Computed values

Compound, Space group, System, Method, Remark, Surface energy [J/m^2]
Ti2IrGe2, P4/mnc, "(101) surface, 9.6 Å film", r2SCAN, -, 1.31
MgScZr2, Pmm2, "(110) surface, 7.7 Å film", HSE06, doubtful: it includes the strain energy of another functional's geometry, 1.46
Cs2RbFeF6, Fm-3m, "(110) surface, 9.7 Å film", LDA, doubtful: it includes the strain energy of another functional's geometry, 0.41
YZrGe, P4/nmm, "(100) facet, 12.4-Å-thick slab", r²SCAN+SOC, doubtful: it includes the strain energy of another functional's geometry, 1.58
V₄Mo₄Cr, I4/mmm, "(110) facet, 12.8-Å-thick slab", HSE06, doubtful: it includes the strain energy of another functional's geometry, 2.89
HfPo, P6₃/mmc, "(112̄0) facet, 9.3-Å-thick slab", PET-MAD-S 1.6 (machine-learned potential), -, 0.72
SrMgPtGa₂, Imm2, "(100) facet, 4.4-Å-thick slab", MACE-MPA-0 (machine-learned potential), -, 0.74
Ti₂Nb, I4/mmm, "(001) facet, 13.1-Å-thick slab", HISS, doubtful: it includes the strain energy of another functional's geometry, 1.76